PBEsol run on L10 AuCu in P4/mmm (remark: without LO-TO splitting) finished: highest-frequency Γ mode without LO–TO splitting = 202 cm⁻¹